First-principles data

HSE06 run on vacant N site near the interface of SiO₂ on Si₃N₄, z = 1.1 Å into a-SiO₂ (z = 0 at interface 1), bonding neighbors: 3 Si (remark: one site in one model; the defect moves or rebonds away from this site; its rebonding leaves an atom further out short of a bond; not converged with the cell's size; this method missed its lab check) finished: transition level above valence band of amorphous Si3N4 (+1/0) = 1.99 eV, transition level below conduction band of amorphous Si3N4 (+1/0) = 2.45 eV, transition level above valence band of amorphous SiO2 (+1/0) = 4.41 eV, transition level below conduction band of amorphous SiO2 (+1/0) = 3.07 eV, transition level above valence band of amorphous Si3N4 (0/-1) = 2.97 eV, transition level below conduction band of amorphous Si3N4 (0/-1) = 1.48 eV